Computed values

BEEF-vdW run on MgHg₃Se₂Te₂ [Cmmm] finished: density of states within about 0.2 eV of the Fermi level = 0.468 states/eV per atom
HSEsol run on Cr₃Co [Pm3̄n], uniaxially strained by +0.8% along [001] finished: magnetic moment = 0.74 μB per atom
DFT-PBEsol run on WIr₂Co [Amm2] finished: formation energy = -0.28 eV per atom
optB88-vdW run on Ge6SnSe8 [R-3] finished: theoretical band gap = 0.46 eV
DFT-HSE06 run on W5Si3 [I4/mcm], -0.8% biaxial strain in the (110) plane finished: theoretical band gap = 0.00 eV; vs measured: unstrained W5Si3 (I4/mcm): band gap = 0 eV (a metal, no gap)
EAM (force field) run on Fe₅Co₂Pt [R3m], +4.5% (0001) biaxial strain, out-of-plane dimension fixed finished: energy relative to the unstrained cell = 64.92 meV/atom, mean in-plane stress, positive in tension = 17.73 GPa
HSE12 run on WRu₈ [I4/mmm] finished: volume = 13.5 Å³ per atom
mBEEF run on SbOBr₂I [C2/m] (remark: doubtful: it includes the strain energy of another functional's geometry) finished: formation energy = -0.60 eV per atom
DFT-HSE06 run on CsKTeSe [P3m1] finished: lattice constant a = 5.585 Å, lattice constant c = 6.697 Å, density = 3.475 g/cm³, mean distance to the nearest neighbour = 3.090 Å, shortest distance from Te to its first shell of neighbours = 2.587 Å, longest distance from Te to its first shell of neighbours = 2.587 Å
DFT-HSE06 run on MnAu₆Ag₂ [C2/m], +2.4% biaxial strain parallel to (100) finished: density of states within about 0.2 eV of the Fermi level = 0.243 states/eV per atom, spin polarisation near the Fermi level = 4.50 %, largest spin moment on one atom = 4.583 μB
DFT-PBEsol run on MnFe₁₁Ag₄Pd₂Ni₂ [I4mm] finished: density of states within about 0.4 eV of the Fermi level = 1.017 states/eV per atom, spin polarisation near the Fermi level = -37.23 %, largest spin moment on one atom = 3.119 μB
DFT-r2SCAN run on Be₂Hf [P6/mmm], uniaxially strained by +0.75% along [112̄0] finished: volume = 13.1 Å³ per atom
r²SCAN+D3(BJ) run on C₈H₂₀Cu₂I₂N₄S₄ [P1̄], 0.5 GPa (remark: doubtful) finished: hole mass (harmonic mean over directions) = 6.274 m_e
MS0 run on ScAgLi₂ [Fm3̄m] finished: theoretical band gap = 0.00 eV
DFT-PBEsol run on HfPdFeGa [I4̄m2], shear strain of +3.6% between the [001] and [110] directions finished: density of states within about 0.4 eV of the Fermi level = 0.587 states/eV per atom, largest spin moment on one atom = 1.367 μB, energy relative to the unstrained cell = 4.538 meV/atom, shear stress = 2.733 GPa
optB88-vdW run on Pd₃SeS₅ [R3], -2% biaxial strain parallel to (0001) finished: density of states within about 0.2 eV of the Fermi level = 0.300 states/eV per atom